Computed values

compound; space group; system; method; remark; energy of substitution [eV]
TaMoFe4; F-43m; W(Mo) center, 1-in-4 replacement; SevenNet-0 (machine-learned potential); -; 0.07
MoSn3S4Te4; Cm; Se(Te) center (4-fold site), 1-in-8 replacement; r²SCAN; -; -0.52
kesterite Cu2ZnGeS4; I-4; Cr(Ge) center, 1-in-4 replacement; r²SCAN; -; -0.54
Ba2Nb5O9; P4/mmm; W substituting for Nb (5-fold site), 1 in 10; PBEsol; -; 1.87
Hf4RhCu; P4/mmm; Ag(Cu) center, 1-in-4 replacement; PBEsol; -; 0.18
PtAuCuIn; I-4m2; Fe(Pt) center, 1-in-8 replacement; HSE06; -; 1.56
KGeH3; P21/m; Sb substituting for Ge, 1 in 6; LDA; doubtful: it includes the strain energy of another functional's geometry; 1.94
alpha′-Ag3In; Pm-3m; Pd substituting for In, 1 in 8; r²SCAN; doubtful; -0.31
Ga8Te3Se4S; P1; As substituting for Se (site 3 of 4), 1 in 8; HSE06+D3(BJ); doubtful: the cell isn't fully relaxed; 1.70
Hf3AlN; Cmcm; As(Al) center, 1-in-6 replacement; PBEsol; -; -1.31
Fe13Ge3; Pm-3m; Ru substituting for Ge, 1 in 6; r²SCAN+rVV10; doubtful: it includes the strain energy of another functional's geometry; 0.27
TaW3Se6Te2; P-6m2; Nb(W) center (next to 3 Se and 3 Te), 1-in-9 replacement; r²SCAN-L; doubtful: it includes the strain energy of another functional's geometry; -1.07
YTi2Co3; P4/mmm; Sc(Ti) center, 1-in-8 replacement; HSE06; doubtful: the cells may be in different spin or electronic states, so their differences needn't come from the stated change; -8.71
Zr3Ti3NiSb2; P31m; vanadium-for-Ti substitution, 1-in-9 replacement; PET-OMAD-S (machine-learned potential); -; 0.69
Cu3BiS4; Pmn21; Mo(Bi) center, 1-in-4 replacement; PET-MAD-S 1.6 (machine-learned potential); -; -1.43
BeZn3Te4; P-43m; Se(Te) center, 1-in-16 replacement; PBEsol; -; -0.49
YInGeS4; P21; Zr(Y) center, 1-in-4 replacement; rMS-RPBEl; doubtful: it includes the strain energy of another functional's geometry; 2.18
Sc3In5; Cmmm; Al(In) center (site 3 of 3), 1-in-20 replacement; HSE06; -; 0.13
MgLa2Al7; P-4m2; Cd(Al) center (site 1 of 5), 1-in-28 replacement; SOGGA; -; -0.13
Zr3NbSi4C8; Pm; B(C) center (site 1 of 8), 1-in-16 replacement; AM05; doubtful: it includes the strain energy of another functional's geometry; 0.91
zinc-blende CdS; F-43m; Si substituting for S, 1 in 16; r²SCAN; -; 4.63
Ag2ZnSnS4; I-42m; Ti(Sn) center, 1-in-4 replacement; HSE06; -; -2.49
EuHBr; P4/nmm; S(Br) center, 1-in-8 replacement; r²SCAN; -; 0.19
La2Ir3RhSi4; C222; In(Si) center (next to 4 Ir and 1 Si), 1-in-12 replacement; HSE06; -; 2.03